Computed values

| Crystal | Space group | System | Functional | Remark | Result |
|---|---|---|---|---|---|
| Mg_W in free-standing monolayer 2H-WSe2 | - | - | HSE06 | a charge is only barely stable; such values missed their lab check | charge-state transition level (-/2-) referenced to the VBM 2.04 eV; charge-state transition level (-/2-) under the CBM 0.04 eV; CTL (-1/-2) w.r.t. vacuum -3.43 eV |
| 3C-SiC | F-43m | Er on Si's site | r2SCAN with HSE06 band edges | this method missed its lab check on levels | ZPL (e⁻ capture at q = 0) 1.14 eV; lattice reorganization energy λ (e⁻ capture, initial q = 0) 0.48 eV; ⟨ħω⟩ (e⁻ capture, initial q = 0) 73 meV; lower bound on the HR factor for electron capture at charge 0 6.5; classical barrier for nonradiative electron capture in the 0 charge state 0.23 eV; full width at half maximum of the emission band at 300 K for electron capture at charge 0 0.47 eV |
| bare Cu(111) slab | - | reaction [C6H13S]* + Hf(NMe2)4 → NMe2* + [C6H13S]Hf(NMe2)3 (Hf(NMe2)4 = tetrakis(dimethylamido)hafnium) at a full inhibitor layer of hexanethiol (bound by HexSH → C6H13S* + ½ H2; 6.1 per nm²), less one molecule per cell,, 1.48 nm² cell | r2SCAN+rVV10 | not checked against measurements; from a constrained structure, not a true saddle | apparent barrier (transition state vs. separated reactants) 4.79 eV; surface reaction barrier starting from the adsorbed state 5.36 eV |
| aqueous cleavage of the Si-O bond of Si(OH)3-OAl(OH)3⁻ (a cluster model of a silicate of Al) by water | - | 3 further explicit waters, in pure water, associative path | ωB97M-V/SMD//B3LYP-D4 | this method missed its lab check; includes the metal's uptake of water; the metal may hold too few waters; forms with a further bridge, which can be much lower, were left out | Gibbs free energy of the reactant complex relative to the separated reactants at 25 °C -0.2 kJ/mol; G_rel of the 1st TS (Si–O formation with 2-fold H transfer, 25 °C, separated reactants as reference) 109.5 kJ/mol; Gibbs free energy change for forming the intermediate adduct from the separated reactants at 25 °C 59.0 kJ/mol; Gibbs energy at 25 °C of the second transition state, where the silicon–oxygen bond breaks, referenced to infinitely separated reactants 60.0 kJ/mol; product-complex free energy at 25 °C, referenced to the free reactants 20.6 kJ/mol |